gas-phase ion-pair formation e⁻ + Sn(nBu)Cl2 → Sn(nBu)Cl⁺ + Cl⁻ + e⁻ | CCSD(T)//ωB97X-D3(BJ) (remark: not checked against measurements) | thermochemical threshold energy at 0 K 7.00 eV
gas-phase ion-pair formation e⁻ + ScH(NMe2)2 → Sc(NMe2)2⁺ + H⁻ + e⁻ | PBE0-D3(BJ)//ωB97X-D3(BJ) (remark: not checked against measurements) | thermochemical threshold energy at 0 K 7.76 eV
gas-phase dissociative ionization e⁻ + Rh(NMe2)3 → Rh(NMe2)2 + NMe2⁺ (rearranged) + 2 e⁻ | PBE0-D3(BJ)//ωB97X-D3(BJ) (remark: not checked against measurements) | thermochemical threshold energy at 0 K 8.28 eV
the gas-phase ion-pair formation e⁻ + SnMe(NMe2)2 → SnMe(NMe2)⁻ + NMe2⁺ (rearranged) + e⁻ | B2GP-PLYP-D3(BJ)//ωB97X-D3(BJ) (remark: not checked against measurements) | thermochemical threshold energy at 0 K 6.36 eV
gas-phase dissociative electron attachment e⁻ + SeH(hmds) → Se(hmds) + H⁻, hmds: bis(trimethylsilyl)amido | PBE0-D3(BJ)//ωB97X-D3(BJ) (remark: not checked against measurements) | thermochemical threshold energy at 0 K 2.14 eV
gas-phase dissociative ionization e⁻ + CrCp(CO)(NO) → Cr(CO)(NO)⁺ + Cp + 2 e⁻ | B2GP-PLYP-D3(BJ)//ωB97X-D3(BJ) (remark: not checked against measurements) | thermochemical threshold energy at 0 K 10.40 eV
the gas-phase dissociative ionization e⁻ + AuCl(PMe3) → AuCl⁺ + PMe3 + 2 e⁻ | CCSD(T)//ωB97X-D3(BJ) (remark: not checked against measurements) | thermochemical threshold energy at 0 K 13.52 eV
polar dissociation of an isolated Cr(CO)₄(PH₃) molecule to Cr(CO)₄⁻ and PH₃⁺ by electron impact | B2GP-PLYP-D3(BJ)//ωB97X-D3(BJ) (remark: not checked against measurements; spin-contaminated) | thermochemical threshold energy at 0 K 9.62 eV